DFT results

Q: What does r2SCAN+U+rVV10 give for delafossite CuFeO2?
A: The bulk modulus B0 is 163 GPa.
As measured, it has a bulk modulus of 156 GPa (delafossite, powder, 3rd-order Birch-Murnaghan fit, high-pressure XRD).

Q: What does r2SCAN+rVV10 give for SnBiSb2 (R-3m, #166)?
A: The net spin moment is 0.0 μB/atom.

Task: estimate the r2SCAN meta-GGA result for AlCrZr12N16 (P4/mmm).
Answer: formation energy per atom -1.8 eV per atom

Q: What does r2SCANh, of the electrons alone, at long wavelengths give for RbNbO3 (Cmcm, #63)?
A: The linear birefringence is 0.282 and the optical refractive index is 1.721.

Q: What does r2SCAN meta-GGA give for IrTe2 (C2/m, #12)?
A: The width of the photon-energy interval showing hyperbolic behaviour is 0.00 eV, the CIELAB chroma is 3, the lightness index L* is 78, the CIELAB red–green component is -3, the b* is 1 and the lowest of the three principal plasma energies is 1.16 eV.

Task: estimate the r2SCAN meta-GGA result for LuAgMgTe3 (R3m, #160).
Answer: net spin moment 0.0 μB/atom

Q: What does r2SCAN with independent particles and HSE06's gap, at long wavelengths give for ZnBe4(CN2)5 (I-4) (gap: HSE06, wavelength: 355, thickness: 500)?
A: The static refractive index in the independent-particle approximation is 1.92 and the long-wavelength birefringence in the independent-particle approximation is 0.735.

Q: What does r2SCAN meta-GGA give for the ReMn2B (021) surface (Cmcm, #63)?
A: The work function is 4.1 eV.

Task: estimate the r2SCAN+rVV10 result for HgIn (P4/mmm, #123).
Answer: formation energy per atom 0.0 eV per atom

Task: estimate the r2SCAN+rVV10 result for Ba3PdO4 (I4/mmm, #139).
Answer: modulus of rigidity (G) 35 GPa and Young's modulus E 93 GPa

Task: estimate the r2SCAN meta-GGA result for the (112) surface of Ni2Be6Si (I41/amd) (no spin).
Answer: surface energy 2.1 J/m²

Q: What does phonons at Γ and the response to a field (r2SCAN+rVV10) give for Nb2SiTe4 (P21/c) (temperature: 600, bands: hse06, carriers: holes, doping: 19)?
A: The εs (AMSET input) is 18.3 and the effective phonon energy for polar optical scattering is 32 meV.

Q: What does r2SCAN+U give for K3CuO2 (Ibam, #72)?
A: The net spin moment is 0.0 μB/atom.

Q: What does r2SCAN+rVV10 give for the (01-11) surface of GeSb2 (P-3m1)?
A: The surface energy is 0.5 J/m².

Task: estimate the DD-RSH-CAM with spin-orbit coupling result for ordered K2Te1.5S1.5 (P1, #1).
Answer: calculated E_gap 1.7 eV

Task: estimate the strained cells' levels (r2SCAN, without spin-orbit coupling) result for Ag3Ge2Si3P6 (I-43m) (temperature: 900, bands: hse06, carriers: electrons, doping: 19).
Answer: conduction-band deformation potential 1.4 eV

Task: estimate the r2SCAN+U result for Mn2Ga3CrO8 (R-3m, #166).
Answer: volume per atom 11 Å³/atom

Q: What does r2SCAN meta-GGA give for Mn4FeCoAs4 (I222, #23)?
A: The modulus of rigidity (G) is 27 GPa and the Young's modulus E is 68 GPa.

Q: What does r2SCAN meta-GGA give for TlPbLaSi3O9 (P-1, #2)?
A: The bulk modulus B0 is 52 GPa.

Task: estimate the r2SCAN meta-GGA result for ZrVSn (I4/mmm).
Answer: maximum atomic magnetic moment μ_max 1.88 μB, magnetization 0.00 T, absolute DOS spin polarization at EF 0.00 % and energy change from FM to the most stable non-FM ordering -191.5 meV per magnetic atom

Q: What does HSE06 hybrid DFT give for Mo2CF2 (P-3m1, #164)?
A: The calculated minimum direct band gap is 2.14 eV.

Q: What does r2SCAN+rVV10 give for Sr2LaY2Se4I2 (P3m1, #156)?
A: The ΔR between polarizations at 555 nm is 4 points.

Q: What does r2SCAN meta-GGA give for WMo2Tc3Al (P4/mmm, #123)?
A: The modulus of rigidity (G) is 134 GPa and the Young's modulus E is 344 GPa.

Task: estimate the HSE06 with spin-orbit coupling where it matters, at 300 K result for Hf(SO4)2 (P-3m1).
Answer: HSE06 hole DOS mass 16.14 m0

Q: What does HSE06 hybrid DFT give for TlRh5S8 (C2/m, #12)?
A: The calculated minimum direct band gap is 1.20 eV.

Q: What does r2SCAN+U give for LiNi6O7 (R-3, #148)?
A: The volume per atom is 9 Å³/atom.

Q: What does HSE06 hybrid DFT give for BaCa2MgCd5AsP5 (P3m1, #156)?
A: The calculated minimum direct band gap is 1.46 eV and the calculated energy gap including spin-orbit interaction is 1.39 eV.

Q: What does r2SCAN meta-GGA give for Gd2Mn2Ni6Cu9 (R-3m)?
A: The density ρ is 8.91 g/cc, the cohesive energy is 4.21 eV per atom and the Fermi-level density of states is 0.538 per eV per atom.

Task: estimate the DFT (PBEsol) result for TaNi2B2 (I4/mmm).
Answer: volume per atom 10 Å³/atom

Task: estimate the HSE06 hybrid DFT result for BP (P63/mmc, #194).
Answer: calculated E_gap 1.2 eV
Experiment gives BP (adamantine, F-43m) a band gap of 2.0 eV (300 K).

Task: estimate the r2SCAN meta-GGA result for ReBr3 (R-3m).
Answer: net spin moment 0.0 μB/atom

Task: estimate the r2SCAN+rVV10 result for CuPS (P31, #144).
Answer: modulus of rigidity (G) 46 GPa and Young's modulus E 118 GPa